Compound	Case	Functional	Remark	Intrinsic activation barrier (referenced to the adsorbed reactants) [eV]
α-cristobalite SiO₂ cut along the (101) plane and hydroxylated to 4.9 Q³ Si–OH groups per nm²	etch step (*O)3Si(NH2) + HCl(g) → (*O)3SiCl + NH3(g) (HCl replacing NH2), 1.63 nm² slab model	HSE06-D3(BJ)//r²SCAN+rVV10 with a CCSD(T) cluster correction	r2SCAN+rVV10 missed its lab check on barriers; a higher saddle may lie on the way; the saddle covers only a later part of the step	0.68